{"compound": "CoPtW2 (100)", "space_group": "I4/mmm", "system": "9.4 Å thick layer", "method": "EAM (force field)", "surface energy [J/m2]": 2.4}
{"compound": "GeOZr3 (100)", "space_group": "Cmcm", "system": "5.3 Å thick layer", "method": "r2SCAN+D3(BJ)", "surface energy [J/m2]": 2.2}